{"formula": "gaseous SiBrCl3", "case": "10 Pa in 100 Pa of N2", "xc": "unimolecular rate theory on ωB97M(2)//PBE0-D3(BJ)", "remark": "the same calculation in ωB97M-V missed its lab check on main-group rates", "log10 of an upper bound on the total one-step unimolecular decomposition rate in s⁻¹ at 100 °C": -37.1, "log10 of an upper bound on the total one-step unimolecular decomposition rate in s⁻¹ at 200 °C": -25.9, "log10 of an upper bound on the total one-step unimolecular decomposition rate in s⁻¹ at 300 °C": -18.8, "log10 of an upper bound on the total one-step unimolecular decomposition rate in s⁻¹ at 400 °C": -14.0}
{"formula": "CNH2(a) → NH2(a) + C(a), TaSi2(10-12), Si termination", "xc": "harmonic transition-state theory on rev-vdW-DF2", "remark": "this method missed its lab check on barriers; the surface itself rearranges", "200 °C forward rate constant, log10(k/s⁻¹)": 1.4, "300 °C forward rate constant, log10(k/s⁻¹)": 3.5, "400 °C forward rate constant, log10(k/s⁻¹)": 4.9, "lg(k_rev/s⁻¹) at 300 °C, site-normalised, unit coverages": -1.1}
{"formula": "intermediate of the gas-phase ligand exchange Cu(hfac)(vtms) + AlH3 → CuH(vtms) + AlH2(hfac)", "case": "singlet, with both the old and the new bonds; hfac: hexafluoroacetylacetonate, vtms: vinyltrimethylsilane, SiC5H12", "xc": "ωB97X-D3(BJ)", "r(Al–O) for the bond made in the reaction [Å]": 1.77, "Mayer bond order for the aluminum–oxygen bond established in the course of the reaction": 0.77}
{"formula": "gaseous WOCl4(AsH3)", "case": "name: (arsine)tetrachlorooxotungsten", "xc": "ωB97M-V//ωB97X-D3(BJ)", "remark": "not checked against measurements; DFT may falsely share the charge between the ion's pieces", "AIE (cation is a loosely bound fragment complex) [eV]": 9.23}
{"formula": "α-cristobalite SiO2(101) with single silanols (one OH per surface Si) at 4.9 per nm²", "case": "reaction O-Hf(C5H5)(NMe2)2* + H2O2 → O-Hf(C5H5)(NMe2)(OOH)* + HNMe2 (co-reactant's ligand exchange; following O-H* + HfCp(NMe2)3 → O-Hf(C5H5)(NMe2)2* + HNMe2; the grafted Hf is bonded to one O of the surface), A = 1.63 nm² per surface cell", "xc": "transition-state theory on HSE06-D3(BJ)//r2SCAN+rVV10", "remark": "r2SCAN+rVV10 missed its lab check on barriers; a barrierless path may exist", "log10 of the gas-surface reaction rate in s⁻¹ per free site at a reactant gas pressure of 1 Torr and 100 °C": 4.6, "log10 of the gas-surface reaction rate in s⁻¹ per free site at a reactant gas pressure of 1 Torr and 200 °C": 3.7, "log10 of the gas-surface reaction rate in s⁻¹ per free site at a reactant gas pressure of 1 Torr and 300 °C": 3.1, "log10 of the gas-surface reaction rate in s⁻¹ per free site at a reactant gas pressure of 1 Torr and 400 °C": 2.7, "common logarithm of the rate constant in s⁻¹ for the adsorbed reactant to cross the barrier at 100 °C": 7.6, "common logarithm of the rate constant in s⁻¹ for the adsorbed reactant to cross the barrier at 200 °C": 8.5}
{"formula": "a-InGaZnO4 at a low density of 4.75 g/cm³", "case": "In atom (neighbours O at 2.03, 2.07, 2.11, 2.23 and 2.40 Å; nearest metal Ga at 3.02 Å), melt-quench model no. 1, without defects", "xc": "HSE06 ΔSCF on r2SCAN geometries", "remark": "not checked against measurements; a learned potential made the glass", "In 3d XPS binding energy shift vs. the mean over In atoms in the defect-free film [eV]": -0.03}
{"formula": "MoH2_ads + H_ads → MoH_ads + H2_ads on the Si termination of hexagonal MoSi2(10-11)", "xc": "rev-vdW-DF2", "remark": "the saddle is only one stage's, and another may be higher; DFT didn't follow the whole path", "TS Mo···H distance (bond cleavage) [Å]": 1.80, "forming H–H bond length in the transition state [Å]": 1.32, "imaginary frequency of the transition state (magnitude, rigid slab) [cm⁻¹]": 689, "net charge on the adsorbate at the saddle point (Bader partitioning) [e]": -0.11, "change in forward activation energy on including zero-point energy [eV]": -0.06}
{"formula": "amorphous Ga2O3", "case": "O atom (neighbours Ga at 1.76 Å (which has 4 O), Ga at 1.81 Å (4 O); 2.56 Å from the defect) at an O vacancy holding one H (charge -1; as H on metal; the missing O was bonded to 3 Ga; nearest metals Ga at 1.5 Å, Ga at 1.7 Å, Ga at 2.2 Å, Ga at 2.9 Å and Ga at 3.4 Å)", "xc": "DFT (r2SCAN)", "remark": "such values missed their lab check; a learned potential made the glass; metals trap two of the electrons, and in HSE06 such forms are almost never as stable as charge +1; includes a lasting rearrangement of the glass", "¹⁷O QCC (C_Q) [MHz]": -5.42, "EFG asymmetry parameter η": 0.75}